Simulation summary

Within DFT-r2SCAN, Nb3In (P4/mmm, no. 123) is found to have an elastic constant C33 of 193.9 GPa, an elastic constant C44 of 67.51 GPa, a Poisson's ratio (Hill average) of 0.318, a longitudinal speed of sound in a polycrystal of 5.170 km/s, a transverse speed of sound in a polycrystal of 2.669 km/s and an elastic Debye temperature of 334.3 K.

KSmF4 (Pnma) was studied in DFT-PBEsol, where its net moment equals 0.83 μB per atom.

Within r2SCAN+SOC, a neutral vacant Mg site in SrMg2YAu4 (R-3m, no. 166) (32-atom supercell) is found to have a density of states within about 0.4 eV of the Fermi level of 0.468 states/eV per atom.

Within r2SCAN+D3(BJ)-ATM, Rb2YScS4 (P-3m1) is found to have a computed band gap of 2.38 eV.

Within DFT-PBEsol, As replacing P in BaIr8P4 (P-1, no. 2) (substituted fraction x = 1/8) is found to have a density of states within about 0.4 eV of the Fermi level of 0.419 states/eV per atom.

Ni3Sb(111) (Pm-3m, no. 221) (slab thickness = 6.4 Å) was studied in DFT (LDA) (remark: doubtful: it includes the strain energy of another functional's geometry), where its surface energy equals 1.53 J/m².

Within SevenNet-l3i5 (machine-learned potential), Au5In (R32) is found to have a volume of 18.8 Å³ per atom.

The (100) surface of CsBeF3 (P212121) (4.8 Å film) was studied in DFT-HSE06, where its ionization potential equals 8.89 eV.

Within DFT-PBEsol, Sc replacing Zr (site 2 of 2) in Lu4Zr3O12 (P-1, no. 2) (substituted fraction x = 1/6) is found to have a net spin moment of the cell of 1 μB and a largest spin moment on one atom of 0.140 μB.

Within r2SCAN+D3(BJ), a 2D form of GaAlSeS (P3m1, no. 156) (thickness of 4 layers) is found to have a hole mass (harmonic mean over directions) of 4.597 m_e.

Neutral interstitial O in Ru5CuAl6 (Immm, no. 71) (24-atom supercell) was studied in v2-sregTM, where its density of states within about 0.4 eV of the Fermi level equals 0.428 states/eV per atom.

S replacing O (site 2 of 3) in Bi2Ge2O7 (C2/m, no. 12) (substituted fraction x = 1/21) was studied in HISS+SOC, where its computed widest gap near the Fermi level equals 3.462 eV and its computed gap between filled and empty levels equals 3.462 eV.

Within DFT-r2SCAN, Hg substituting for Ga in Ta2Fe3Ga (P63/mmc) (1 in 6) is found to have a density of states within about 0.4 eV of the Fermi level of 0.706 states/eV per atom, a spin polarisation near the Fermi level of 40.86 %, a net spin moment of the cell of 30.49 μB and a largest spin moment on one atom of 2.120 μB.

Y2PdGa(110) (P4/mmm, no. 123) (slab thickness = 4.9 Å) was studied in HISS (remark: doubtful), where its density of states within about 0.2 eV of the Fermi level equals 0.872 states/eV per atom.

Al6PAs5(100) (C2, no. 5) (slab thickness = 17.9 Å) was studied in vdW-DF-cx (remark: doubtful: it includes the strain energy of another functional's geometry), where its surface energy equals 0.95 J/m².

Fr2AgAuCl6(100) (I4/mmm, no. 139) (slab thickness = 7.2 Å) was studied in PET-MAD-S 1.6 (machine-learned potential), where its surface energy equals 0.26 J/m².

A neutral Pd antisite on the Cu site in Y4Pd3Cu (Pmm2, no. 25) (32-atom cell, chemical potentials of the pure elements) was studied in PET-MAD-S 1.6 (machine-learned potential), where its defect formation energy equals -1.32 eV.

N replacing O (site 2 of 3) in weberite strontium pyroantimonate (substituted fraction x = 1/28) was studied in DFT-PBEsol, where its net spin moment of the cell equals 1 μB and its largest spin moment on one atom equals 0.668 μB.

A neutral Co antisite on the Zr site in Zr3Ti3CoSe2 (P31m, no. 157) (27-atom supercell) was studied in DFT-PBEsol, where its density of states within about 0.4 eV of the Fermi level equals 0.858 states/eV per atom.

Within DFT-PBEsol, Ag substituting for Bi in Sc5SnBi4 (I4/m) (1 in 12) is found to have a substitution energy of 1.81 eV.

InAl4PSb4 (I-4) was studied in DFT-PBEsol, where its hole mass (harmonic mean over directions) equals 0.200 m_e, its shear modulus (Hill average) equals 29.62 GPa, its Young's modulus (Hill average) equals 75.70 GPa, its elastic constant C11 equals 90.13 GPa and its elastic constant C12 equals 36.86 GPa.

Within optPBE-vdW, Ta replacing Ti in Ti4Co7Ge6 (Im-3m, no. 229) (substituted fraction x = 1/8) (remark: doubtful: it includes the strain energy of another functional's geometry) is found to have a substitution energy of 0.98 eV.

Fe substituting for Ti in Ti3Al (P63/mmc) (1 in 18) was studied in vdW-DF-cx (remark: doubtful: it includes the strain energy of another functional's geometry), where its substitution energy equals 0.64 eV.

Al replacing Co (6-fold site) in Hf4Co7Si6 (Im-3m, no. 229) (substituted fraction x = 1/14) was studied in DFT-PBEsol, where its substitution energy equals 2.19 eV.

Fe3PtNi2 (P4/mmm) was studied in SevenNet-0 (machine-learned potential), where its lowest optical phonon at the zone centre (negative if imaginary) equals 59.34 cm⁻¹.

Sn replacing Nb in Ba4Nb2O9 (P63/m, no. 176) (substituted fraction x = 1/4) was studied in DFT-PBEsol, where its computed widest gap near the Fermi level equals 3.713 eV and its computed gap between filled and empty levels equals 0.000 eV.

Within r2SCAN+rVV10, TiCoNiZn (F-43m) is found to have a volume of 12.0 Å³ per atom.

Within DFT-r2SCAN, Ta2Mo3S5Se5 (Cm, no. 8) (remark: doubtful: it includes the strain energy of another functional's geometry) is found to have an energy of formation of -0.94 eV per atom.

Cr2AgS4(001) (C2/m, no. 12) (slab thickness = 10.5 Å) was studied in DFT-PBEsol, where its density of states within about 0.2 eV of the Fermi level equals 0.380 states/eV per atom, its spin polarisation near the Fermi level equals -77.85 % and its largest spin moment on one atom equals 2.083 μB.

SrZn2AlSi (C2, no. 5) was studied in DFT-r2SCAN, where its volume equals 19.6 Å³ per atom.

A slab model of the (001) surface of CaNiIn2 (about 8 Å thick, with cadmium in place of the outermost indium) was studied in vdW-DF3-opt2, where its computed band gap equals 0.00 eV.

Within DFT-PBEsol, Ba2SrCa(110) (P4mm, no. 99) (slab thickness = 6.8 Å) is found to have a work function of 2.46 eV.